Computed values

At the the study of a defect (r2SCAN, against HSE06's band edges, with one trapped carrier's self-interaction removed) level, hydrogen in an interstitial position in Sn$_2$OF$_5$ (C2/m, #12) shows an energy of formation of the defect with the Fermi energy at the gap centre, in the growth limit that favours it of 0.53 eV. At the RPBE level, In$_5$Sn$_2$Bi$_5$(20$\bar{1}$) (C2/m, #12) shows a surface energy σ of 0.17 J/m2. According to r2SCAN, Dy$_2$CdTe$_4$ (Fd$\bar{3}$m, #227) has a ρ of 6.33 g/cm³ and a signed distance to the hull of all other phases (positive above) of 18 meV per atom. At the r2SCAN+rVV10 level, NiSnS (Pca2$_1$, #29) shows a K$_0$ of 114 GPa. At the the study of adsorption in HSE06+D4 (starting from r2SCAN's structures) level, the (01-11) surface of Pt2Ga3 (P-3m1) shows a ΔE$_{ads}$(CO) at the HSE06-D4 level of -0.98 eV. According to r2SCAN, Sc$_{11}$Mg$_9$Ni$_4$ (Cmmm, #65) (remark: the magnetic order is undecided) has a net magnetic moment μ of 0.07 μ_B/atom. At the r2SCAN level, Zr$_4$Cu$_3$(105) (I4/mmm, #139) shows a workfunction of 4.04 eV. At the r2SCAN+rVV10 level, Tl$_2$Hg$_3$Te$_4$(10$\bar{1}$) (C2/c, #15) shows a surface energy σ of 0.30 J/m2. At the r2SCAN level, Ca$_3$MoO$_6$ (R$\bar{3}$, #148) shows a volume per atom of 13.8 Å3/atom. At the HSE06 level, BaSiSe$_3$ (C2/m, #12) shows a calculated bandgap energy of 2.98 eV. According to r2SCAN, HfSb (Cmcm, #63) has a calculated bandgap energy of 0.00 eV. At the r2SCAN level, ErAsTe (Pnma) (remark: 4f levels left out) shows a calculated bandgap energy of 0.33 eV. According to HSE06, Pb4TiO6 (Cc) has a calculated bandgap energy of 3.29 eV. At the r2SCAN+rVV10 level, zirconium monoboride (ZrB) (R$\bar{3}$m, #166) shows a calculated bandgap energy of 0.00 eV. Experimentally, ZrB (cubic, Fm-3m) has a band gap of 0 eV (a metal, no gap). At the r2SCAN+D4 level, Y3C2 (P-3m1) (orbitals: C Y) shows a calculated E$_g$ (freestanding monolayer) of 0.00 eV. According to r2SCAN, the (101) surface of Mn3Al2B2 (Cmmm) has a surface energy σ of 1.85 J/m2. At the HSE06 level, Al$_5$O$_6$(BO$_3$) (Cmc2$_1$, #36) shows a calculated minimum direct energy gap of 6.82 eV. At the an optimally tuned hybrid with spin-orbit coupling level, Zn$_{12}$SnSi$_5$O$_{24}$ (P1, #1) shows a calculated bandgap energy of 5.63 eV. According to r2SCAN+rVV10, AgAuTe$_4$ (P2/c, #13) has a net magnetic moment μ of 0.00 μ_B/atom. According to RPBE, ZrZn (Pm$\bar{3}$m, #221) (remark: −1.88 eV on another face) has an E$_{ad}$ of N using RPBE of -3.27 eV. At the r2SCAN+U level, a neutral V vacancy in ZnV3O7 (Pnma) shows a vacancy-induced change in total magnetic moment of -5 μ_B. According to r2SCAN, Fe$_2$AsS$_3$ (Pm, #6) has a net magnetic moment μ of 0.00 μ_B/atom. At the PBEsol level, Na$_2$CuAs (Cmcm, #63) shows a K$_0$ of 33 GPa. At the r2SCAN level, Ba$_6$Sb$_3$O$_2$ (I4/mmm, #139) shows a calculated bandgap energy of 0.00 eV.